Task: estimate the HSE06 on r²SCAN geometries result for a Zn atom (bonded to 4 O at 1.92 to 2.03 Å) in amorphous InGaZnO4 (a-InGaZnO4) (quenched sample no. 5, free of defects) (remark: such values missed their lab check; a learned potential made the glass).
Answer: quadrupole coupling C_Q of ⁶⁷Zn 15.1 MHz

Q: What does r²SCAN+rVV10//rev-vdW-DF2 give for the reaction SiF* → F* + Si* on Si-terminated MnP-type RhSi(011) (axes b < a < c) (remark: not checked against measurements)?
A: The reaction energy (each species adsorbed separately) is -0.34 eV.

Task: estimate the ωB97M-V//ωB97X-D3(BJ) result for the dissociation of gaseous AlCl2Br⁺ into AlClBr and Cl⁺ (remark: not checked against measurements).
Answer: dissociation energy at 0 K 7.11 eV

Task: estimate the HSE06 on r²SCAN geometries (VASP) result for Ga on Si's site at the single Shockley stacking fault (3,1) on (0001) in SiC (P63mc) (4H polytype, Zhdanov numbers counted towards the Si face, charge -1, relative to its hexagonal site in the bulk on the polar fault's lower-energy side) (remark: not checked against measurements; uncertain by about 0.005 eV from the potential step across the fault).
Answer: site energy (0.9 Å from the fault's middle towards the anion face, in cubic stacking) 0.017 eV and site energy (1.6 Å from the fault's middle towards the cation face, in hexagonal stacking) -0.065 eV

Q: What does PBEsol give for interstitial H in diamond-cubic Ge (Fd-3m) (charge +1) (remark: the host's gap nearly or wholly closes in this functional; rough, as an atom is too loosely held to be harmonic)?
A: The stretching force constant between H and Ge (the 2 nearest Ge) is 5.7 eV/Å² and the stretching force constant between H and Ge (the 3rd to 8th nearest Ge) is 0.3 eV/Å².

Q: What does r²SCAN+rVV10 give for HCl on amorphous Si3N4 bearing F and NH at 4.3 and 4.3 per nm², respectively (molecular adsorption, coverage 0.86 nm⁻²) (remark: one small patch, and a learned potential made the glass; the surface is metastable, as it has a lower form)?
A: The deformation energy of the surface is 0.07 eV, the deformation energy of the adsorbate is 0.09 eV, the interaction energy of the deformed adsorbate and surface is -0.64 eV, the nonlocal dispersion term of the adsorption energy is -0.13 eV, the zero-point energy change on adsorption is 0.05 eV and the highest harmonic wavenumber of the adsorbate is 1944 cm-1.

Task: estimate the ωB97M-V without VV10//ωB97X-D3(BJ) result for gaseous Zr(OtBu)4 (name: tetrakis(tert-butoxo)zirconium).
Answer: dipole moment 0.13 D

Q: What does ωB97X-D3(BJ) give for gaseous AsHBr (name: bromohydridoarsenic)?
A: The harmonic wavenumber (mode 1 of 3 in ascending order) is 322 cm-1, the harmonic wavenumber (mode 2 of 3 in ascending order) is 768 cm-1 and the harmonic wavenumber (mode 3 of 3 in ascending order) is 2235 cm-1.